CrB-type SrSi (Cmcm), (001) surface, 12.1 Å film; GGA-PBEsol; vacuum work function 2.90 eV
zinc-blende GaAs; MS2; calculated E<sub>g</sub> (direct) 0.528 eV [experiment: band gap 1.42 eV (300 K, bulk)]
Mg<sub>3</sub>ZnSe<sub>3</sub>S (Amm2); GGA-PBEsol; direction-averaged optical dielectric constant 7.325
α-W; revPBE; N(E) within ~0.4 eV of E<sub>F</sub> 0.452 states/eV per atom